Formula & Symmetry & System & Theory & Result \\
\hline
triclinic ordered ZnS₀.₅Se₀.₅ & P1, no. 1 & zinc-site cadmium (site 3 of 8), 1 out of 16 & HSE06 & calculated width of the largest electronic gap close to EF 2.625 eV; calculated highest occupied to lowest unoccupied eigenvalue gap 2.625 eV \\
PdTe2 & P-3m1 & Ru substituting for Pd, 1 in 9 & r2SCAN & unit-cell edge length a 4.056 Å; lattice parameter c 5.234 Å; ⟨dNN⟩ (dopant site, 6-fold coordination) 2.635 Å; atomic volume change ΔΩ/Ω0 -0.442 % \\